Calculated properties

crystal & symmetry & system & theory & remark & atomic volume [Å³/atom] \\
\hline
CrPd2Cu & Fmmm & - & DFT (PBEsol) & doubtful: it relaxed to a cell whose proportions differ from the given one's by over 8% & 13.5 \\
Ba$_{2}$LaIrO$_{6}$ & #12 & +0.5% biaxial strain in the (001) plane & CHGNet 0.3.0 (machine-learned potential) & - & 16.2 \\